crystal	space group	system	method	remark	result
wurtzite ZnO	P6_3mc, #186	copper–vacancy defect pair (Cu_Zn–Vac_O), overall spin moment 1 μB when the defect charge is 0, 0 μB when it is -1	HSE06 + one-dimensional multiphonon theory	one charge is never the lowest (negative U); the carrier changes its orbital on the way; from an extrapolated curve; other routes probably dominate; such values missed their lab check badly, and real capture can be far faster	hole capture cross section by direct multiphonon emission at room temperature for the defect in charge state -1 6.9e-17 cm²; hole capture cross section by direct multiphonon emission at 150 K for the defect in charge state -1 2.4e-17 cm²; hole capture cross section by direct multiphonon emission at 450 K for the defect in charge state -1 1.7e-16 cm²; hole trapping coefficient at room temperature via direct multiphonon emission, trap charge state -1 prior to capture 6.1e-10 cm³/s; Ea(σp) near 300 K, q = -1 before capture 0.05 eV
hexagonal GaN	-	fluorine–scandium defect pair (F_N–Sc_Ga), overall spin moment 0 μB when the defect charge is +2, 1 μB when it is +1	HISS + one-dimensional multiphonon theory with HSE06 coupling	one charge is never the lowest (negative U); one vibration describes it poorly; such values missed their lab check badly, and real capture can be far faster	hole capture cross section by direct multiphonon emission at room temperature for the defect in charge state +1 6.5e-24 cm²
α-Al2O3	R-3c	C on Al's site next to a vacancy of O, net spin 0 μB at charge +1 and 1 μB at charge 0, in a metastable form at charge 0	HSE06 + one-dimensional multiphonon theory	one charge is never the lowest (negative U); from an extrapolated curve; other routes probably dominate; depends on where the coupling is taken; such values missed their lab check badly, and real capture can be far faster	direct multiphonon electron capture cross-section at room temperature, charge state +1 2.7e-18 cm²; direct multiphonon electron capture cross-section at 150 K, charge state +1 3.7e-18 cm²; direct multiphonon electron capture cross-section at 450 K, charge state +1 3.9e-18 cm²; electron capture coefficient Cn at room temperature by direct multiphonon capture, initial charge state +1 5.2e-11 cm³/s; Eσ for electron capture near 300 K, initial charge state q = +1 0.01 eV
alpha-quartz SiO2	P3_221, #154	phosphorus–phosphorus defect pair (P_Si–P_Si), overall spin moment 1 μB when the defect charge is +1, 0 μB when it is 0	r2SCAN + one-dimensional multiphonon theory with HSE06 coupling	one charge is never the lowest (negative U); one vibration describes it poorly; such values missed their lab check badly, and real capture can be far faster	hole capture cross section by direct multiphonon emission at room temperature for the defect in charge state 0 2.3e-17 cm²
molybdenite (MoS2)	P6_3/mmc, #194	hydrogen interstitial (H_i), overall spin moment 0 μB when the defect charge is +1, 1 μB when it is 0	HSE06 + one-dimensional multiphonon theory	one vibration describes it poorly; such values missed their lab check badly, and real capture can be far faster	hole capture cross section by direct multiphonon emission at room temperature for the defect in charge state 0 5.5e-15 cm²; hole capture cross section by direct multiphonon emission at 150 K for the defect in charge state 0 6.7e-15 cm²; hole capture cross section by direct multiphonon emission at 450 K for the defect in charge state 0 5.4e-15 cm²; hole trapping coefficient at room temperature via direct multiphonon emission, trap charge state 0 prior to capture 7.7e-08 cm³/s; Ea(σp) near 300 K, q = 0 before capture 0.00 eV
4H-SiC	-	scandium–vacancy defect pair (Sc_Si–Vac_Si), both on k sites of Si, spin moment 2 μB in charge state -1 and 3 μB in charge state -2, metastable in charge state -2	r2SCAN + one-dimensional multiphonon theory with HSE06 coupling	the same atoms are lower as another defect; the spin is unsure; a lower electronic state was found; the pair isn't bound at some charges; the carrier changes its orbital on the way; one vibration describes it poorly; such values missed their lab check badly, and real capture can be far faster	direct multiphonon electron capture cross-section at room temperature, charge state -1 1.3e-18 cm²
monoclinic InGaZnO4	P2/m, #10	oxygen–oxygen defect pair (O_i–O_i), cation-ordered structure, total magnetic moment 1 μB for q = +1 and 0 μB for q = 0	r2SCAN + one-dimensional multiphonon theory with HSE06 coupling	one charge is never the lowest (negative U); the pair isn't bound at some charges; one vibration describes it poorly; one charge would lose its carrier to a band; other routes probably dominate; such values missed their lab check badly, and real capture can be far faster	direct multiphonon electron capture cross-section at room temperature, charge state +1 9.9e-18 cm²
B3 AlAs	-	substitutional titanium impurity at the aluminum site (Ti_Al), overall spin moment 1 μB when the defect charge is 0, 2 μB when it is -1	r2SCAN + one-dimensional multiphonon theory with HSE06 coupling	other routes probably dominate; such values missed their lab check badly, and real capture can be far faster	direct multiphonon electron capture cross-section at room temperature, charge state 0 1.6e-21 cm²
HfZrO4	Pc, #7	substitutional scandium impurity at the hafnium site (Sc_Hf), overall spin moment 2 μB when the defect charge is +1, 1 μB when it is 0	r2SCAN + one-dimensional multiphonon theory with HSE06 coupling	the same atoms are lower as another defect; one charge would lose its carrier to a band; the host also self-traps holes; from an extrapolated curve; such values missed their lab check badly, and real capture can be far faster	hole capture cross section by direct multiphonon emission at room temperature for the defect in charge state 0 1.3e-18 cm²
monoclinic ZrO2	P2_1/c, #14	zirconium self-interstitial (Zr_i), μ_tot(q = 0) = 0 μB, μ_tot(q = -1) = 1 μB, q = 0 in a metastable atomic configuration	r2SCAN + one-dimensional multiphonon theory with HSE06 coupling	one vibration describes it poorly; from an extrapolated curve; such values missed their lab check badly, and real capture can be far faster	direct multiphonon electron capture cross-section at room temperature, charge state 0 5.9e-18 cm²
hexagonal La2O3	P-3m1, #164	substitutional cobalt impurity at the lanthanum site (Co_La), μ_tot(q = -1) = 3 μB, μ_tot(q = -2) = 2 μB, q = -1 in a metastable atomic configuration	r2SCAN + one-dimensional multiphonon theory with HSE06 coupling	it has rearranged away from the named sites; a real capture probably passes through an excited state; the host also self-traps holes; other routes probably dominate; such values missed their lab check badly, and real capture can be far faster	hole capture cross section by direct multiphonon emission at room temperature for the defect in charge state -2 6.4e-20 cm²
zinc-blende ZnS	F-43m, #216	substitutional germanium impurity at the zinc site (Ge_Zn), overall spin moment 0 μB when the defect charge is +2, 1 μB when it is +1	r2SCAN + one-dimensional multiphonon theory with HSE06 coupling	from an extrapolated curve; other routes probably dominate; such values missed their lab check badly, and real capture can be far faster	direct multiphonon electron capture cross-section at room temperature, charge state +2 8.9e-16 cm²
beta-Ga2O3	C2/m	F on O's site next to a vacancy of Ga, on the Ga site with 4 O neighbours at a mean 1.84 Å and the O site with 3 Ga neighbours at a mean 1.91 Å, net spin 1 μB at charge -1 and 0 μB at charge -2, in a metastable form at charge -2	DD-r2SCAN + one-dimensional multiphonon theory with HSE06 coupling	such values missed their lab check badly, and real capture can be far faster	direct multiphonon electron capture cross-section at room temperature, charge state -1 8.1e-20 cm²
BN	F-43m, no. 216	copper-on-boron substitution, N↑ − N↓ equivalent to 1 μB at q = -1 and 0 μB at q = -2	r2SCAN + one-dimensional multiphonon theory with HSE06 coupling	other routes probably dominate; such values missed their lab check badly, and real capture can be far faster	direct multiphonon electron capture cross-section at room temperature, charge state -1 5.8e-23 cm²
CuAu-I ordered InGaAs2	P-4m2	As on Ga's site, net spin 1 μB at charge +1 and 0 μB at charge 0	HSE06 + one-dimensional multiphonon theory	other routes probably dominate; such values missed their lab check badly, and real capture can be far faster	hole capture cross section by direct multiphonon emission at room temperature for the defect in charge state 0 9.2e-22 cm²; hole capture cross section by direct multiphonon emission at 150 K for the defect in charge state 0 5.5e-24 cm²; hole capture cross section by direct multiphonon emission at 450 K for the defect in charge state 0 1.8e-20 cm²; hole trapping coefficient at room temperature via direct multiphonon emission, trap charge state 0 prior to capture 1.6e-14 cm³/s; Ea(σp) near 300 K, q = 0 before capture 0.20 eV
monoclinic HfO2	P21/c	In on Hf's site next to Nb on Hf's site, net spin 0 μB at charge 0 and 1 μB at charge -1	r2SCAN + one-dimensional multiphonon theory with HSE06 coupling	from an extrapolated curve; such values missed their lab check badly, and real capture can be far faster	direct multiphonon electron capture cross-section at room temperature, charge state 0 6.1e-15 cm²